## VPt3 (Pm-3m), (111) surface, 9.1 Å film
r2SCAN results
remark: doubtful
surface formation energy: 1.9 J/m2

## Mg2PBr (R3m), (11-20) surface, 12.7 Å slab
HSE06@PBE results
theoretical energy band gap: 1.7 eV

## MoSSe (Pm)
PBE+D3(BJ) results
lattice parameter along the a axis: 5.561 angstrom
cell parameter along the b axis: 3.212 angstrom
lattice constant c: 12.43 angstrom

## 2-manganese tetraphosphide (P-1), (0 0 1) surface, 9.8 Å slab
PBE+U results
remark: doubtful
E_vac − E_CBM: 4.5 eV

## GaAl (C2/m), (100) surface, 4.7 Å film
r2SCAN results
remark: doubtful
density of electronic states g(E) within roughly 0.2 eV on either side of the Fermi level: 0.481 states/eV per atom

## HfTiCN (P4/mmm), (1 1 0) surface, 8.9 Å slab
PBE results
vacuum work function: 3.1 eV

## GaIn2N3 (Cmc21)
PET-OMAD-S (machine-learned potential) results
volume: 14 Å3/atom

## FeTi (Pm-3m), silver dopant on an iron site, 1 in every 16 substituted
PBEsol results
substitutional energy: 2.3 eV

## NiPdGe2 (Pmc21), (0 1 0) surface, 11.9 Å slab
LDA results
density of electronic states g(E) within roughly 0.2 eV on either side of the Fermi level: 0.450 states/eV per atom

## molybdenum tetraboride (Immm), neutral molybdenum vacancy defect, 40-atom host supercell
PBEsol results
density of electronic states g(E) within roughly 0.4 eV on either side of the Fermi level: 0.169 states/eV per atom

## GeSi5 (I-4m2), neutral silicon vacancy defect (site 3 of 3), 30-atom host supercell
PBEsol results
theoretical HOMO-LUMO gap: 0.000 eV

## In4TeSeS2 (P3m1), neutral In vacancy (site 1 of 4), 32-atom cell
vdW-DF-C09 results
remark: doubtful
M_tot per cell: 0.111 μB
maximum local spin moment: 0.048 μB

## InAl2ScN4 (Pmmm)
r2SCAN results
isotropic shear modulus μ (Hill approximation): 155.3 GPa
E_VRH: 379.2 GPa
highest Gamma-point phonon wavenumber of the calculated cell: 737.0 cm⁻¹
Voigt-Reuss-Hill Poisson ratio ν_VRH: 0.221
vL (polycrystal): 8.961 km/s
transverse sound velocity vt of the polycrystalline aggregate: 5.362 km/s

## mercury sulfide (P63mc)
PBEsol results
lattice parameter along the a axis: 4.161 angstrom
lattice constant c: 20.39 angstrom

## Ag2Au3 (Immm), (0 0 1) surface, 21.5 Å slab
PET-OMAD-S (machine-learned potential) results
surface formation energy: 1.2 J/m2

## Hf4Te7S, 2D sheet
revPBE results
remark: doubtful: it includes the strain energy of another functional's geometry
mixing enthalpy ΔH_mix with respect to HfS2 and HfTe2 in the same 2D structure: 3.816 meV atom⁻¹

## SnTiS4 (Imma), (1 1 0) surface, 5.1 Å slab
PBE results
ionization potential: 6.1 eV

## ZrTi2H3 (Pm), Sn substituting for Ti (site 2 of 2), 1 in 8
PBE results
substitutional energy: -0.4 eV

## Ga2S2Te (I41md), neutral interstitial lithium, 30-atom host supercell, chemical potentials taken from the elemental phases
PBE results
remark: doubtful: it includes the strain energy of another functional's geometry
formation energy: -0.2 eV

## Ga2Al2P3As (Cm), (010) surface, 7.8 Å film
WC results
theoretical min. direct gap: 1.810 eV

## L12 FePt3 (Pm-3m)
PBE+rVV10L results
remark: not the ground state; doubtful
density of electronic states g(E) within roughly 0.4 eV on either side of the Fermi level: 1.037 states/eV per atom
DOS spin polarization near EF: -34.48 %

## GeSb2Se2Te2 (R3m)
SCAN results
remark: doubtful
effective mass of electrons: 0.13 m_0

## Al2CuRu (Cmme)
PBE results
density of electronic states g(E) within roughly 0.2 eV on either side of the Fermi level: 0.480 states/eV per atom

## TaTiO4 (I-4m2), (1 0 0) surface, 7.9 Å slab
PBE results
mean nearest-neighbour distance: 1.914 angstrom
separation of the film's two opposite outermost atomic planes: 6.308 angstrom
minimum nearest-neighbour distance: 1.852 angstrom

## SnGeSi2O8 (P1)
PBEsol+D3 results
remark: doubtful
reciprocal of the direction-averaged inverse hole effective mass: 4.133 m_0

## C40 niobium disilicide (P6422), (0001) surface, 11.0 Å slab
r2SCAN results
surface formation energy: 2.4 J/m2

## MoW2Si6 (C222), (0 0 1) surface, 13.2 Å slab
revPBE results
vacuum work function: 4.1 eV

## B1 manganese(II) oxide, (0 0 1) surface, 11.1 Å slab
LDA results
remark: not the ground state; doubtful: it includes the strain energy of another functional's geometry
surface formation energy: 1.1 J/m2

## wurtzite copper(I) iodide, neutral iodine self-interstitial, 36-site supercell, μ_I at the I-rich limit
PBE+D3(BJ) results
remark: doubtful: it includes the strain energy of another functional's geometry
formation energy: 2.1 eV

## LaIrP (I41md), (110) surface, 4.4 Å film
PBE results
theoretical energy band gap: 0.0 eV
lab value: bulk LaIrP (I41md): band gap 0 eV (a metal, no gap)

## α-SnO (P4/nmm), sheet, 3 layers
PBE+D3(BJ) results
cleaving energy: 0.6 J/m2

## magnesium oxide, (001) surface slab, ca. 8 Å thick, outermost magnesium exchanged for zinc
PBE+D3 results
E_vac − E_CBM: 3.5 eV